Calculations on monoclinic C10H8N2 (#14) (at 4.5 GPa) with HSE06+D3 yield a calculated electronic band gap of 3.81 eV.
With HSE06+D3(BJ), we obtain for trigonal NbZrHf2S8 (#156) (+0.8% uniaxial strain along [1-100]) a calculated electronic band gap of 0.00 eV.
With r2SCAN, we obtain for triclinic Co3MoSiGe3 (#1) (at 5 GPa) a calculated electronic band gap of 0.00 eV.
With LDA, we obtain for graphite (C) (P63/mmc) (+3% shear strain between [11-20] and [0001]) a calculated electronic band gap of 0.00 eV. Measurements on unstrained C (graphite, P63/mmc) find a band gap of 0.0 eV (0 K).
With HSE06, we obtain for monoclinic BiAg3Se4 (#7) a calculated electronic band gap of 0.00 eV.
Calculations on cubic InNi2Ce (#225) with PBEsol+SOC yield a calculated electronic band gap of 0.00 eV.
Calculations on rhombohedral Al4Ga3P6Sb (#160) (on the lattice of Ga3Al4P6As) with HSE06 yield a calculated electronic band gap of 0.31 eV.
Calculations on trigonal Al3Pt2 (#164) (+1.2% uniaxial strain along [0001]) with HSE06 yield a calculated electronic band gap of 0.00 eV.
Calculations on antiperovskite Sr3GeO (#62) with HSE06 yield a calculated electronic band gap of 0.86 eV.
With HSE06, we obtain for trigonal GaScSi2 (#164) a calculated electronic band gap of 0.00 eV.
Calculations on SrHg2InBi (C2/m) (+2% biaxial strain in the (010) plane, other dimensions held) with HSE06 yield a calculated electronic band gap of 0.00 eV.
With HSE06, we obtain for rhombohedral Al3Ga4As7 (#146) (at 4 GPa) a calculated electronic band gap of 2.02 eV.